Within r2SCAN meta-GGA, Gd2Mn2Ni5Cu3 (Cmc21) is found to have a largest atomic magnetic moment of 7.16 μ_B, a net magnetization of 0.40 T, an abs((N_↑ − N_↓)/(N_↑ + N_↓)) at EF of 35 % and an E(lowest non-FM order) − E(FM) of -91 meV per magnetic atom.
Within r2SCAN+U, MnAl₂GeO₆ (R3) is found to have a largest atomic magnetic moment of 4.10 μ_B, a net magnetization of 0.00 T and an E(lowest non-FM order) − E(FM) of -4.4 meV per magnetic atom.
Within r2SCAN meta-GGA, Ca₃ThGe₄ (Pmm2) is found to have a largest atomic magnetic moment of 0.10 μ_B, a net magnetization of 0.03 T and an abs((N_↑ − N_↓)/(N_↑ + N_↓)) at EF of 21 %.
Within r2SCAN meta-GGA, BaCa₂ (P-3m1) is found to have a largest atomic magnetic moment of 0.12 μ_B, a net magnetization of 0.00 T, an abs((N_↑ − N_↓)/(N_↑ + N_↓)) at EF of 23 % and an E(lowest non-FM order) − E(FM) of 5 meV per magnetic atom.
Within r2SCAN+U, Fe5B2N2F10 (P21) is found to have a largest atomic magnetic moment of 3.44 μ_B, a net magnetization of 0.00 T and an E(lowest non-FM order) − E(FM) of -18 meV per magnetic atom.
Within r2SCAN+U+rVV10, MnZrF₆ (R-3) is found to have a largest atomic magnetic moment of 4.27 μ_B, a net magnetization of 0.00 T and an E(lowest non-FM order) − E(FM) of -1 meV per magnetic atom.
Within r2SCAN+U, TbCu3FeTi3O12 (R-3) (remark: 4f moments left out) is found to have a largest atomic magnetic moment of 3.99 μ_B, a net magnetization of 0.11 T and an E(lowest non-FM order) − E(FM) of -23 meV per magnetic atom.
Within r2SCAN meta-GGA, BeB₁₁C₃ (Cm) is found to have a largest atomic magnetic moment of 0.22 μ_B, a net magnetization of 0.00 T and an E(lowest non-FM order) − E(FM) of -55 meV per magnetic atom.
CaRh₂Sb₂ (P4/nmm) was studied in r2SCAN meta-GGA (remark: the magnetic order is undecided), where its largest atomic magnetic moment equals 0.26 μ_B, its net magnetization equals 0.00 T, its abs((N_↑ − N_↓)/(N_↑ + N_↓)) at EF equals 0.00 % and its E(lowest non-FM order) − E(FM) equals -0.7 meV per magnetic atom.
CoMn₂N₃ (Imm2) was studied in r2SCAN meta-GGA, where its largest atomic magnetic moment equals 2.80 μ_B, its net magnetization equals 0.73 T and its abs((N_↑ − N_↓)/(N_↑ + N_↓)) at EF equals 99 %.
Within r2SCAN meta-GGA, Ca₄Cu₃NiV₄O₁₆(OH)₄ (P-1) (remark: the magnetic order is undecided) is found to have a largest atomic magnetic moment of 1.62 μ_B, a net magnetization of 0.03 T and an E(lowest non-FM order) − E(FM) of -1 meV per magnetic atom.
Within r2SCAN meta-GGA, Na₂PbNiO₄ (C2/c) is found to have a largest atomic magnetic moment of 1.61 μ_B, a net magnetization of 0.00 T and an E(lowest non-FM order) − E(FM) of -1 meV per magnetic atom.
Within r2SCAN+U, Ba2CuO3 (Cmcm) is found to have a largest atomic magnetic moment of 0.54 μ_B, a net magnetization of 0.00 T and an E(lowest non-FM order) − E(FM) of -90 meV per magnetic atom.
Within r2SCAN+U, FeTiO₃ (P-1) is found to have a largest atomic magnetic moment of 3.42 μ_B, a net magnetization of 0.00 T and an E(lowest non-FM order) − E(FM) of -3 meV per magnetic atom. Experiment gives FeTiO3 (ilmenite, R-3) an ordered moment of 4 μB (for Fe).
CrVO₃ (R3c) was studied in r2SCAN+U (remark: the magnetic order is undecided), where its largest atomic magnetic moment equals 2.39 μ_B, its net magnetization equals 0.00 T and its E(lowest non-FM order) − E(FM) equals -29 meV per magnetic atom.
Within r2SCAN meta-GGA, Sr₇CaIr₂O₁₂ (R32) is found to have a largest atomic magnetic moment of 0.47 μ_B, a net magnetization of 0.07 T and an E(lowest non-FM order) − E(FM) of 2 meV per magnetic atom.